Calculated properties

1. C2 Co6 Mg1 Ti1 [P4/mmm, No. 123]: PBE (remark: doubtful: it includes the strain energy of another functional's geometry) formation energy -0.2 eV per atom
2. Si2 Zr1 [Cmcm, No. 63], biaxially strained by -1% in the (001) plane: vdW-DF2 density of states within about 0.2 eV of the Fermi level 0.259 states/eV per atom, energy relative to the unstrained cell 2.218 meV/atom, mean in-plane stress, positive in tension -2.063 GPa
3. Ge1 Sb2 Se4, two-dimensional structure, in-plane uniaxial ε = -1%, ⊥ shortest lattice translation: HSEsol (remark: doubtful: the step to a band edge, which was taken from another method's bands, may not hold here) ionization energy 5.0 eV
4. ordered AlAs0.875Sb0.125 [Pmm2, No. 25]: MS2 (remark: doubtful: it includes the strain energy of another functional's geometry) formation energy -0.5 eV per atom
5. C2 Si1 Ti1 [P63mc, No. 186]: AM05 volume 12 Å³ per atom
6. B4 Co2 Fe1 Ni1 [Pm, No. 6], biaxially strained by +2% in the (010) plane: LDA longest distance from Co to its first shell of neighbours 2.144 Å, strain normal to the (010) plane -1.995 %
7. ordered Sn0.25Si0.25Ge0.5 [P63mc, No. 186], biaxially strained by -1.6% in the (0001) plane: PBEsol strain normal to the (0001) plane 0.689 %
8. Mg6 S3 Se2 Te1 [Cm, No. 8]: PBEsol mean distance from the Mg site to its 4 nearest neighbours 2.546 Å
9. Hf1 S1 Se1, two-dimensional structure, biaxially strained in plane by +2.25%: PBE electron effective mass 0.44 electron masses
10. Cl1 O1 V1, two-dimensional structure: HSE06 largest spin moment on one atom 1.514 μB
11. Sn3GeSi2N8 [Pm], +2% biaxial strain in the (100) plane, other dimensions held: HSE06@PBE calculated smallest direct gap 2.062 eV
12. ordered MoReS3.5Se0.5 [P3m1, No. 156]: LDA density of states within about 0.4 eV of the Fermi level 0.437 states/eV per atom
13. Co1 Ge2 Pd1 [P21, No. 4], biaxially strained by -3% in the (001) plane: SevenNet-l3i5 (machine-learned potential) volume 14 Å³ per atom
14. Al2 Co1 Cu1 [P4/mmm, No. 123]: PET-OMat-S (machine-learned potential) shear modulus (Hill average) 66.29 GPa, Young's modulus (Hill average) 171.8 GPa, elastic constant C11 192.7 GPa, elastic constant C12 115.9 GPa, elastic constant C13 120.9 GPa, elastic constant C33 164.0 GPa
15. Co1 S2 Se2 V2 [Cm, No. 8], biaxially strained by +1% in the (001) plane: LDA density of states within about 0.2 eV of the Fermi level 0.685 states/eV per atom, energy relative to the unstrained cell 2.243 meV/atom, mean in-plane stress, positive in tension 2.479 GPa
16. Sr2IrCoO6 [I4/m]: PET-OMat-S (machine-learned potential) (remark: without LO-TO splitting) highest zone-center phonon 683 cm⁻¹